HfCl4 adsorbed on a full inhibitor layer of (dimethylamino)dimethyl(octyl)silane (bound by SiMe2(nOct)(NMe2) → SiC12H28N* + ½ H2; 1.9 per nm²) on bare Ru(0001) slab (at a gas pressure of 10 Pa, in a 1.57 nm² simulation cell) was studied in transition-state theory on rev-vdW-DF2//r2SCAN+rVV10 (remark: not checked against measurements; it binds more strongly between the inhibitors; the inhibitors move aside, over an unknown barrier; with estimated vibrations), where its log10 of the equilibrium fractional coverage by the intact molecule at 250 °C, ignoring reactions equals -8.7.
HfCl4 adsorbed on a full inhibitor layer of octylphosphonic acid (bound by OctPO3H2 + OH* → PC8H17O3* + H* + H2O; 5.0 per nm²) on a-HfO2 with an OH site density of 6.7 sites/nm² (at a gas pressure of 10 Pa, in a 1.19 nm² simulation cell) was studied in transition-state theory on rev-vdW-DF2//r2SCAN+rVV10 (remark: not checked against measurements; one patch of a glass that a learned potential made; the reference layer relaxed to a lower form; with estimated vibrations), where its log10 of the equilibrium fractional coverage by the intact molecule at 250 °C, ignoring reactions equals -10.4.
MoCl5 adsorbed on a full inhibitor layer of pyridine (bound by pyridine → C5H4N* + H*; 2.0 per nm²) on amorphous MoO3 with 4.1 OH per nm² (a model of molybdenum's native oxide) (1.46 nm² cell, gas at 10 Pa) was studied in transition-state theory on r2SCAN+rVV10 (remark: not checked against measurements; its electronic state is in doubt; one patch of a glass that a learned potential made; with estimated vibrations), where its log10 of the equilibrium fractional coverage by the intact molecule at 400 °C, ignoring reactions equals 0.0.
HfCl4 adsorbed on a full inhibitor layer of octylphosphonic acid (bound by OctPO3H2 + OH* → PC8H18O3* + H2O; 4.1 per nm²) on a-SiO2 with an OH site density of 4.1 sites/nm² (at a gas pressure of 10 Pa, in a 1.45 nm² simulation cell) was studied in transition-state theory on optB88-vdW//r2SCAN+rVV10 (remark: not checked against measurements; one patch of a glass that a learned potential made; the slab has a lower form; with estimated vibrations), where its log10 of the equilibrium fractional coverage by the intact molecule at 250 °C, ignoring reactions equals -7.3.